Calculations on nitrogen on the oxygen site (N_O) in monoclinic HfO2 in #14 (3-fold Hf-coordinated O site, mean distance 2.08 Å, total magnetic moment 1 μB for q = 0 and 0 μB for q = -1, metastable configuration for q = -1) with HSE06 hybrid DFT (remark: one charge is never the lowest (negative U); the host also self-traps holes; from an extrapolated curve; such barriers missed their lab check, and real ones can be far lower) yield a ΔE_b for hole capture, q = -1 (classical, from potential energy curves along the configuration coordinate) of 0.25 eV.
With HSE06 hybrid DFT, we obtain for arsenic on the gallium site (As_Ga) in wurtzite GaN (spin-polarized, total moment 0 μB at charge state +2 and 1 μB at charge state +1) (remark: one charge is never the lowest (negative U); such barriers missed their lab check, and real ones can be far lower) a ΔE_b for hole capture, q = +1 (classical, from potential energy curves along the configuration coordinate) of 0.44 eV.
With r2SCAN meta-GGA, we obtain for an arsenic interstitial (As_i) in diamond cubic Si (spin-polarized, total moment 0 μB at charge state +3 and 1 μB at charge state +2) (remark: the same atoms are lower as another defect; it has rearranged away from the named sites; one charge is never the lowest (negative U); the carrier changes its orbital on the way; one vibration describes it poorly; from an extrapolated curve; such barriers missed their lab check, and real ones can be far lower) a ΔE_b for hole capture, q = +2 (classical, from potential energy curves along the configuration coordinate) of 0.11 eV.
Calculations on aluminum on the silicon site (Al_Si) in 4H-SiC (h configuration on the Si sublattice, M(q = 0) = 1 μ_B, M(q = -1) = 0 μ_B) with HISS (remark: the carrier changes its orbital on the way; from an extrapolated curve; such barriers missed their lab check, and real ones can be far lower) yield a ΔE_b for hole capture, q = -1 (classical, from potential energy curves along the configuration coordinate) of 0.01 eV.
With r2SCAN meta-GGA, we obtain for vanadium on the silicon site in β-Si3N4 in #176 (spin-polarized, total moment 0 μB at charge state +1 and 1 μB at charge state 0) (remark: such barriers missed their lab check, and real ones can be far lower) a ΔE_b for hole capture, q = 0 (classical, from potential energy curves along the configuration coordinate) of 0.04 eV and an E_b (Marcus), hole capture, q = 0 of 0.04 eV.